LDA predicts that perovskite (BaTiO3)_8 containing 1 Ba-site Ca and 1 Ti-site Hf (one quasi-random cell, stress-free, space group R3m, pseudocubic axes a ≤ b ≤ c) (remark: not checked against measurements; includes local shifts around the defects) has a mean polar displacement of Ti along a of 0.089 Å, a mean polar displacement of Ti along b of 0.089 Å and a mean polar displacement of Ti along c of 0.089 Å.
r²SCAN+rVV10 gives a (110)-oriented BaTiO3/BaSnO3 perovskite superlattice (2 and 2 cation planes in turn, stress-free, space group Pma2, pseudocubic axes a ≤ b) (remark: not checked against measurements) a mean polar displacement of Ti along a of 0.000 Å, a mean polar displacement of Ti along b of 0.000 Å and a mean polar displacement of Ti along c of 0.166 Å.
GGA-PBEsol gives rutile TiO2 with 2 Ti replaced by In and 1 oxygen vacancy in a supercell of 16 formula units (lowest arrangement found, stress-free, space group P1, the ideal rutile cell's axes a ≤ b) (remark: not checked against measurements; the rutile cell can't hold a distortion that may lower it; undoped rutile TiO2 comes out much too soft; includes local shifts around the defects) a mean polar displacement of Ti along a of 0.044 Å, a mean polar displacement of Ti along b of 0.051 Å, a mean polar displacement of Ti along c of 0.006 Å and an ionic polarization from formal charges of 11.0 μC/cm².
r²SCAN+rVV10 gives perovskite BaTiO3 with 2 Na for Ba and 2 Ta for Ti in 8 formula units (one quasi-random cell, stress-free, space group Cm, pseudocubic axes a ≤ b ≤ c) (remark: not checked against measurements; includes local shifts around the defects) a mean polar displacement of Ti along a of 0.083 Å, a mean polar displacement of Ti along b of 0.083 Å and a mean polar displacement of Ti along c of 0.146 Å.
GGA-PBEsol gives 8-formula-unit perovskite BaTiO3 supercell with 1 K for Ba and 1 Nb for Ti (one quasi-random cell, stress-free, space group Cm, pseudocubic axes a ≤ b ≤ c) (remark: not checked against measurements; includes local shifts around the defects) a mean polar displacement of Ti along a of 0.103 Å, a mean polar displacement of Ti along b of 0.103 Å and a mean polar displacement of Ti along c of 0.104 Å.
GGA-PBEsol predicts that perovskite (BaTiO3)_8 containing 6 Ba-site Nd and 6 Ti-site Al (one quasi-random cell, stress-free, space group Ama2, pseudocubic axes a ≤ b ≤ c) (remark: not checked against measurements; its symmetry isn't settled; one mode may be slightly unstable; includes local shifts around the defects) has a mean polar displacement of Ti along a of 0.000 Å, a mean polar displacement of Ti along b of 0.019 Å, a mean polar displacement of Ti along c of 0.019 Å and an ionic polarization from formal charges of 1.2 μC/cm².
r²SCAN+rVV10 predicts that the Ruddlesden-Popper form of Ca5Ti4O13 (stress-free, space group Cmc21, the ideal Ruddlesden-Popper cell's axes a ≤ b) (remark: not checked against measurements) has a mean polar displacement of Ti along a of 0.019 Å, a mean polar displacement of Ti along b of 0.019 Å and a mean polar displacement of Ti along c of 0.000 Å.
GGA-PBEsol predicts that anatase TiO2 with 1 Sc for Ti and 1 P for Ti in 16 formula units (lowest arrangement found, stress-free, space group P1, the ideal anatase cell's axes a ≤ b) (remark: not checked against measurements; includes local shifts around the defects) has a mean polar displacement of Ti along a of 0.001 Å, a mean polar displacement of Ti along b of 0.005 Å and a mean polar displacement of Ti along c of 0.006 Å.
LDA predicts that anatase-type TiO2 with Ti-site co-doping by 1 Sc and 1 Sb per 16 formula units (lowest arrangement found, stress-free, space group Pm, the ideal anatase cell's axes a ≤ b) (remark: not checked against measurements; includes local shifts around the defects) has a mean polar displacement of Ti along a of 0.000 Å, a mean polar displacement of Ti along b of 0.004 Å, a mean polar displacement of Ti along c of 0.004 Å and an ionic polarization from formal charges of 1.0 μC/cm².
GGA-PBEsol gives perovskite-type PbTiO3 ((111) film at +2% biaxial strain, space group Cm, pseudocubic axes a ≤ b ≤ c) (remark: not checked against measurements) a mean polar displacement of Ti along a of 0.092 Å, a mean polar displacement of Ti along b of 0.092 Å and a mean polar displacement of Ti along c of 0.269 Å.
LDA gives TiO2 (anatase, 16 f.u.) with Bi on 1 of the Ti sites and 1 H in interstitial positions (lowest arrangement found, stress-free, space group Pm, the ideal anatase cell's axes a ≤ b) (remark: not checked against measurements; includes local shifts around the defects) a mean polar displacement of Ti along a of 0.004 Å, a mean polar displacement of Ti along b of 0.000 Å, a mean polar displacement of Ti along c of 0.020 Å and an ionic polarization from formal charges of 4.4 μC/cm².
r²SCAN+rVV10 predicts that Cd-substituted perovskite CaTiO3 (1 Cd on Ca sites per 8 formula units) (stress-free, space group Pm, pseudocubic axes a ≤ b ≤ c) (remark: not checked against measurements; the perovskite cell's tilts and polarity may come from its cation order; includes local shifts around the defects) has a mean polar displacement of Ti along a of 0.000 Å, a mean polar displacement of Ti along b of 0.032 Å and a mean polar displacement of Ti along c of 0.053 Å.
GGA-PBEsol gives CaTiO3 perovskite with 2 Gd on Ca sites and 1 calcium vacancy per 8 f.u. (lowest arrangement found, stress-free, space group Pm, pseudocubic axes a ≤ b ≤ c) (remark: not checked against measurements; the perovskite cell's tilts and polarity may come from its cation order; includes local shifts around the defects) a mean polar displacement of Ti along a of 0.000 Å, a mean polar displacement of Ti along b of 0.039 Å and a mean polar displacement of Ti along c of 0.095 Å.
r²SCAN+rVV10 gives rutile TiO2 with 1 Y for Ti and 1 V for Ti in 16 formula units (lowest arrangement found, stress-free, space group P1, the ideal rutile cell's axes a ≤ b) (remark: not checked against measurements; the rutile cell can't hold a distortion that may lower it; undoped rutile TiO2 comes out much too soft; includes local shifts around the defects) a mean polar displacement of Ti along a of 0.013 Å, a mean polar displacement of Ti along b of 0.014 Å and a mean polar displacement of Ti along c of 0.023 Å.
r²SCAN+rVV10 predicts that Ruddlesden-Popper-type Sr5Ti4O13 with 1 La and 1 Al substituting for Sr and Ti, respectively, per 2 formula units (lowest arrangement found, stress-free, space group C2, the ideal Ruddlesden-Popper cell's axes a ≤ b) (remark: not checked against measurements; functionals disagree on whether it's polar; includes local shifts around the defects) has a mean polar displacement of Ti along a of 0.000 Å, a mean polar displacement of Ti along b of 0.000 Å and a mean polar displacement of Ti along c of 0.004 Å.
r²SCAN+rVV10 gives perovskite (BaTiO3)_8 containing 2 Ba-site Ca and 2 Ti-site Hf (one quasi-random cell, stress-free, space group Cm, pseudocubic axes a ≤ b ≤ c) (remark: not checked against measurements; includes local shifts around the defects) a mean polar displacement of Ti along a of 0.052 Å, a mean polar displacement of Ti along b of 0.052 Å and a mean polar displacement of Ti along c of 0.208 Å.
r²SCAN+rVV10 gives anatase TiO2 with 1 Be for Ti and 1 W for Ti in 16 formula units (lowest arrangement found, stress-free, space group P1, the ideal anatase cell's axes a ≤ b) (remark: not checked against measurements; includes local shifts around the defects) a mean polar displacement of Ti along a of 0.009 Å, a mean polar displacement of Ti along b of 0.015 Å and a mean polar displacement of Ti along c of 0.011 Å.
r²SCAN+rVV10 predicts that perovskite-type BaTiO3 co-doped on the Ba sublattice with 1 Bi and 1 Na per 8 formula units (lowest arrangement found, stress-free, space group Cm, pseudocubic axes a ≤ b ≤ c) (remark: not checked against measurements; functionals give different space groups; includes local shifts around the defects) has a mean polar displacement of Ti along a of 0.009 Å, a mean polar displacement of Ti along b of 0.009 Å and a mean polar displacement of Ti along c of 0.226 Å.
r²SCAN+rVV10 predicts that a (111)-oriented BaTiO3/CaTiO3 perovskite superlattice (1 and 1 cation planes in turn, stress-free, space group R3, pseudocubic axes a ≤ b ≤ c) (remark: not checked against measurements) has a mean polar displacement of Ti along a of 0.103 Å, a mean polar displacement of Ti along b of 0.103 Å and a mean polar displacement of Ti along c of 0.103 Å.